Simulation summary

amorphous HfO2 with 6.7 OH per nm², C atom (bonded to 3 H and N) of intact adsorbed MeNH2, coverage 0.84 per nm²; HSE06 ΔSCF on r2SCAN+rVV10 geometries (remark: not checked against measurements; one small patch, and a learned potential made the glass); core-level C 1s binding-energy shift (relative to C bonded to 3 H and N in gaseous MeNH2) -0.74 eV
clean GaN(10$\bar{1}$0) surface, surface N atom (bonded to H and 3 Ga; level with the adsorbate-free surface's top heavy atom) beside reacted H2O2 (split into HO2 (on Ga) and H (on N)), 1.01 nm⁻² coverage; r2SCAN ΔSCF on r2SCAN+rVV10 geometries (remark: its lab check passed, but had no case like this; other products may be lower); N 1s BE (vs. E$_{vac}$ of the adsorbate-free surface, one-point calibration to experiment) 402.74 eV; E$_{B}$(N 1s) − E$_{B}$(substrate N 1s) 0.95 eV; initial-state N 1s chemical shift referenced to the substrate signal 0.23 eV; final-state (screening) contribution to the N 1s binding energy shift from the substrate line 0.72 eV